monoclinic Al2Ga3InP6 in Cm by MACE-MPA-0 (machine-learned potential) (remark: without LO-TO splitting) → top optical phonon 428 cm-1
cubic SiSn in Pm-3m by LAK → density of states within about 0.2 eV of the Fermi level 0.491 states/eV per atom, mean Fermi velocity 15.36 10⁵ m/s, energy relative to the I-4m2 structure 231.2 meV/atom